Q: What does r²SCAN+rVV10 give for Nb₅Se₂ in I4/mmm?
A: The density is 7.82 g/cm³, the energy above competing phases is 13 meV/atom, the cohesive energy is 6.10 eV/atom and the states at Fermi level is 0.62 per eV per atom.

Task: estimate the r²SCAN result for AlSc₂ in P6₃/mmc.
Answer: density 3.04 g/cm³, energy above competing phases -19 meV/atom, cohesive energy 4.26 eV/atom and states at Fermi level 0.91 per eV per atom

Task: estimate the r²SCAN result for Pd3Au2 in C2/m.
Answer: density 14.84 g/cm³, energy above competing phases 6 meV/atom, cohesive energy 3.89 eV/atom and states at Fermi level 1.01 per eV per atom

Q: What does r²SCAN+rVV10 give for Al₃₁Bi₁₆RhSb₁₆ in C2?
A: The density is 5.33 g/cm³, the energy above competing phases is 86 meV/atom and the cohesive energy is 3.32 eV/atom.

Q: What does r²SCAN give for AsMnNi in P6̄2m?
A: The density is 7.63 g/cm³, the energy above competing phases is 18 meV/atom, the cohesive energy is 3.98 eV/atom and the states at Fermi level is 0.37 per eV per atom.

Task: estimate the r²SCAN+rVV10 result for FePZr in Pnma (treated as non-magnetic).
Answer: density 7.19 g/cm³, cohesive energy 5.80 eV/atom and states at Fermi level 0.727 per eV per atom

Task: estimate the r²SCAN result for B₂LuOs₃ in P6/mmm.
Answer: density 16.20 g/cm³, energy above competing phases 89 meV/atom, cohesive energy 7.21 eV/atom and states at Fermi level 0.45 per eV per atom

Q: What does r²SCAN give for Al₁₈Mn₈Ni₉W in C2/m?
A: The density is 5.88 g/cm³, the energy above competing phases is 29 meV/atom, the cohesive energy is 4.37 eV/atom and the states at Fermi level is 0.41 per eV per atom.

Q: What does r²SCAN give for SrLa4Pt4 in I4/m?
A: The density is 8.53 g/cm³, the cohesive energy is 5.57 eV/atom and the states at Fermi level is 0.65 per eV per atom.

Q: What does r²SCAN give for AlO₆Sc₃ in Ia3̄?
A: The density is 3.87 g/cm³, the energy above competing phases is 62 meV/atom and the cohesive energy is 6.93 eV/atom.

Task: estimate the r²SCAN+rVV10 result for Br₈MgSn₃ in R3̄m.
Answer: density 4.45 g/cm³, energy above competing phases 65 meV/atom and cohesive energy 2.99 eV/atom

Task: estimate the r²SCAN+U result for CaNiGe2O6 in C2/c.
Answer: density 4.79 g/cm³ and energy above competing phases 6 meV/atom

Q: What does r²SCAN+rVV10 give for CsMgTl₁₁ in C2/m?
A: The density is 10.11 g/cm³, the energy above competing phases is 20 meV/atom, the cohesive energy is 2.23 eV/atom and the states at Fermi level is 0.41 per eV per atom.

Task: estimate the r²SCAN result for Pt4GaSi3 in Pm.
Answer: density 12.74 g/cm³, cohesive energy 5.68 eV/atom and states at Fermi level 0.204 per eV per atom

Task: estimate the r²SCAN+rVV10 result for BaClNO₃ in Pnma.
Answer: density 4.07 g/cm³, energy above competing phases -14 meV/atom and cohesive energy 4.49 eV/atom
Measurements on BaClNO3 (Pnma) find a density of 4.64 g/cm³ (X-ray density, X-ray diffraction).

Q: What does r²SCAN give for CuGa₂Gd in Cmcm?
A: The density is 8.37 g/cm³, the energy above competing phases is 46 meV/atom, the cohesive energy is 3.92 eV/atom and the states at Fermi level is 0.27 per eV per atom.

Q: What does r²SCAN give for MnPdAs in F-43m?
A: The density is 7.39 g/cm³, the energy above competing phases is 52 meV/atom, the cohesive energy is 3.80 eV/atom and the states at Fermi level is 0.33 per eV per atom.

Task: estimate the B3LYP result for Ba₇LuO₄₈Ta₁₆ in Cm.
Answer: density 7.05 g/cm³ and energy above competing phases 36 meV/atom

Q: What does r²SCAN give for Ge₅₃Re in F4̄3m?
A: The density is 5.43 g/cm³, the energy above competing phases is 56 meV/atom, the cohesive energy is 3.89 eV/atom and the states at Fermi level is 0.09 per eV per atom.

Q: What does r²SCAN give for platinum(II) sulfate (PtSO₄) in C2/c?
A: The density is 5.60 g/cm³, the energy above competing phases is 25 meV/atom and the cohesive energy is 4.26 eV/atom.

Task: estimate the r²SCAN result for Fe₃Ga₄ in C2/m.
Answer: density 7.73 g/cm³, energy above competing phases -1 meV/atom, cohesive energy 3.73 eV/atom and states at Fermi level 0.35 per eV per atom
In experiments on Fe3Ga4 (C2/m), the density is 7.58 g/cm³ (Fe3Ga4 type, monoclinic, direct density measurement).

Q: What does r²SCAN give for Ga₅RhU in P4/mmm?
A: The density is 9.05 g/cm³, the energy above competing phases is -35 meV/atom, the cohesive energy is 4.13 eV/atom and the states at Fermi level is 0.38 per eV per atom.

Task: estimate the r²SCAN result for Nb₂SeTe₂ in C2/m.
Answer: density 7.30 g/cm³, energy above competing phases 30 meV/atom, cohesive energy 4.68 eV/atom and states at Fermi level 0.32 per eV per atom

Task: estimate the r²SCAN result for Sc4ZnGa3 in Amm2.
Answer: density 4.87 g/cm³, energy above competing phases 43 meV/atom, cohesive energy 3.85 eV/atom and states at Fermi level 0.67 per eV per atom

Task: estimate the r²SCAN result for AlGeTa in Fdd2.
Answer: density 9.68 g/cm³, energy above competing phases 17 meV/atom, cohesive energy 5.44 eV/atom and states at Fermi level 0.28 per eV per atom

Task: estimate the r²SCAN result for Ac₄InTe₃ in Cmmm.
Answer: density 7.50 g/cm³, energy above competing phases 21 meV/atom, cohesive energy 4.41 eV/atom and states at Fermi level 0.48 per eV per atom

Q: What does r²SCAN+U+rVV10 give for Cu2VO3(PO4) in Cc?
A: The density is 4.06 g/cm³ and the energy above competing phases is 20 meV/atom.

Q: What does r²SCAN+rVV10 give for OSiZr₃ in Cmcm?
A: The density is 6.44 g/cm³, the energy above competing phases is 16 meV/atom, the cohesive energy is 6.80 eV/atom and the states at Fermi level is 0.33 per eV per atom.

Q: What does LDA give for Ag₂Cu₇ in I4/mmm?
A: The density is 10.09 g/cm³, the energy above competing phases is 50 meV/atom and the states at Fermi level is 0.29 per eV per atom.

Task: estimate the r²SCAN result for La6InSi2 in Immm.
Answer: density 5.88 g/cm³, energy above competing phases 11 meV/atom, cohesive energy 4.49 eV/atom and states at Fermi level 0.78 per eV per atom

Task: estimate the r²SCAN0 result for F₄₈Hf₇Sn₈Ta in I4/mmm.
Answer: density 4.08 g/cm³ and energy above competing phases 95 meV/atom

Q: What does r²SCAN+rVV10 give for PRuTa in Pnma?
A: The density is 12.50 g/cm³, the energy above competing phases is -63 meV/atom, the cohesive energy is 7.06 eV/atom and the states at Fermi level is 0.20 per eV per atom.